DFT results

monoclinic CdSbO2F in P2_1/m, (100)-plane biaxial strain: +1%, cell clamped out of plane | rVV10 | energy relative to the unstrained cell 1.738 meV/atom | mean in-plane stress, positive in tension 1.694 GPa
CaSnO3 in R-3 | DFT (r2SCAN) | computed smallest direct gap 4.055 eV
chalcopyrite MgGeSb2 | N12 | volume 31 Å³/atom
monoclinic Sn2SSe3 in C2 | optB88-vdW | hole mass (harmonic mean over directions) 0.482 m_e
monoclinic V5Ga in P2/m | MACE-MPA-0 (machine-learned potential) | volume 13 Å³/atom
hexagonal ZnPbSSe in P-6m2 | r2SCAN+rVV10 | lowest optical phonon at the zone centre (negative if imaginary) -48.51 cm⁻¹
Y2O2ClI in P4mm, on the lattice of La2O2ClI | HSE06+BSE | refractive index at 589 nm with excitons 2.181
trigonal BaCu2Te2 in P-3m1, fixed SrCu2Te2 cell | hybrid DFT (HSE06) (remark: without LO-TO splitting) | top optical phonon 154 cm-1
tetragonal CdHfZn in I4mm | r2SCAN+rVV10 | energy of formation -0.1 eV/atom
orthorhombic RbBa2TaO5 in Immm, -1.6% (010) biaxial strain | DFT (r2SCAN) | longest distance from Ba to its first shell of neighbours 2.733 Å | strain normal to the (010) plane 1.282 %
rhombohedral In2PbCl6 in R3 | DFT-PBEsol | density 4.220 g/cm³ | mean distance to the nearest neighbour 2.622 Å | lattice constant a 7.132 Å | lattice constant c 17.41 Å | mean distance from Cl to its nearest neighbour 2.525 Å
BaIrPdO6 in P312, -2.4% biaxial strain in the (0001) plane | DFT (LDA) | density of states within about 0.2 eV of the Fermi level 0.533 states/eV per atom | spin polarisation near the Fermi level 10.51 % | largest spin moment on one atom 1.117 μB